{"compound": "IrRhZnAl", "space_group": "F-43m", "method": "hybrid DFT (HSE06)", "calculated energy band gap [eV]": 0.00}
{"compound": "Ti4Mn16Al3Ga", "space_group": "P-43m", "method": "vdW-DF2", "remark": "doubtful: it includes the strain energy of another functional's geometry", "ΔEf [eV/atom]": -0.18}